Simulation summary

* reaction Rh(CH2CHCHCH2)(Cp)* → Rh(Cp)* + CH2CHCHCH2* on Rh(211): optB88-vdW//rev-vdW-DF2 (remark: the same calculation in rev-vdW-DF2 missed its lab check; DFT didn't follow the whole path) activation energy (E_a) relative to the adsorbed reactant state 0.09 eV, TS energy vs. gas-phase reactant -3.70 eV
* InGaZnO₄ (amorphous, low density, 4.75 g/cm³), O atom (neighbours Zn at 1.87 Å (which has 3 O), In at 2.09 Å (5 O), In at 2.10 Å (5 O)), sample 4, generated by quenching, no defect introduced: LAK ΔSCF on r²SCAN geometries (remark: not checked against measurements; a learned potential made the glass) core-electron binding energy shift ΔCEBE of O 1s from the O mean in the defect-free film -0.07 eV
* NiP (Pbca, #61): optB88-vdW//rev-vdW-DF2 (remark: not checked against measurements) formation free energy at 200 °C with harmonic phonons, referenced to solid Ni and black phosphorus -0.413 eV per atom, formation free energy at 300 °C with harmonic phonons, referenced to solid Ni and black phosphorus -0.412 eV per atom, formation free energy at 400 °C with harmonic phonons, referenced to solid Ni and black phosphorus -0.411 eV per atom
* gas-phase bond fission of AsOCl₃ yielding AsOCl₂ + Cl: CCSD(T)//ωB97X-D3(BJ) (remark: not checked against measurements) dissociation energy at 0 K 2.94 eV
* the bcc W(110) / one sheet of 2H-MoS2 / bcc W(110) junction, listed from the bottom up, matched at 6:5:6 surface cells, strained by up to 1.2%, each crystal's close-packed rows turned from the last one's by 19° then 19°, taking the sheet's zigzag rows: LAK + Landauer transport (remark: the same calculation in r2SCAN missed its lab check on sharp joins of pure metals; an idealized interface) resistance–area product (RA) 3.61 fΩ m², mean electron reflection probability 72.3 %, Landauer conductance divided by cross-sectional area 0.2005 ×10¹⁵ S/m²
* *CH₃CHOH → *CH₂CHOH + *H over W(110): rev-vdW-DF2 (remark: this method missed its lab check) activation energy (E_a) relative to the adsorbed reactant state 0.36 eV
* isolated neutral F–F atom pair, best candidate found for the electronic ground state: scalar-relativistic r²SCAN E_HOMO at R = 0.7 Å -2.04 eV, E_HOMO at R = 0.8 Å -3.63 eV, E_HOMO at R = 0.9 Å -5.27 eV, E_HOMO at R = 1 Å -6.68 eV, E_HOMO at R = 1.1 Å -7.82 eV, E_HOMO at R = 1.2 Å -8.71 eV
* BH2OC(CH3)(CHC(CH3)(O)) adsorbed on Ir(211): rev-vdW-DF2 (remark: a bond is so stretched that an adsorbate may be little more than its pieces; some starts fell apart, so it may be short-lived) longest O–C bond in the adsorbed species 1.41 angstrom, d_max(C-C) within the adsorbate 1.50 angstrom
* Cu(110) (clean surface), (dimethylamino)trimethylsilane adsorbed, 1.08 nm² surface unit cell: r²SCAN+rVV10 E_ads of the molecule (negative = bound) -1.29 eV
* gaseous CClBr2I⁻, doublet, anion of: dibromochloroiodomethane: ωB97X-D3(BJ) Hirshfeld spin population on each Br atom 0.07, I Hirshfeld spin population 0.43
* first intermediate in the aqueous cleavage of the Si-O bond of SiF2-O in the ring SiF2O(SiH2O)4 (a cluster model of SiO2) by water, 3 further explicit waters, in pure water, associative path; at this point: adduct: B3LYP-D4/C-PCM Si–O distance to the leaving group 1.645 angstrom
* polar orthorhombic (Pca21) Hf0.25Zr0.75O2 with Ge on 6.25% of the cation sites, stress-free, one quasi-random Zr23Hf7Ge2O64 cell, single domain, axis 1 the long one and 3 along the polarization as counted from fluorite: r²SCAN (remark: not checked against measurements) stiffness coefficient C44 78 GPa, stiffness coefficient C55 55 GPa, stiffness coefficient C66 96 GPa